First-principles data

| crystal | space group | case | functional | remark | result |
|---|---|---|---|---|---|
| LaAg3Sb2 | P-3m1 | (10-10) surface, 8.0 Å film | PBEsol | - | calculated E_gap 0.00 eV |
| In3Ga4Ge2 | P-62m, No. 189 | (10-10) slab, 12.5 Å film | SG4 | doubtful: it includes the strain energy of another functional's geometry | γ_surf 0.65 J/m^2 |
| CdZn4Se2Te3 | R3m, No. 160 | - | PBEsol | - | lowest zone-centre optic mode frequency (negative when imaginary) 25.13 cm⁻¹ |
| W2Si | I4/mcm, No. 140 | Sn substituting for Si, 1 in 8 | r2SCAN-L | - | electronic density of states near the Fermi level (within about 0.4 eV) 0.591 states/eV per atom |
| Sr2ZrTaO6 | Fm-3m, No. 225 | - | PBEsol | - | heat of formation -3.14 eV atom⁻¹ |
| Pd2ZnIn | P4/mmm, No. 123 | Si substituting for In, 1 in 8 | MACE-MPA-0 (machine-learned potential) | - | substitution energy 0.41 eV |
| RbK2P | Fm-3m, No. 225 | - | PBEsol+D3(BJ) | - | calculated largest energy gap near the Fermi level 1.346 eV; calculated energy gap between occupied and unoccupied states 1.346 eV |
| Sc4FeTe | C2/c | (010) surface, 12.1 Å film | HISS | - | electronic density of states near the Fermi level (within about 0.2 eV) 0.737 states/eV per atom |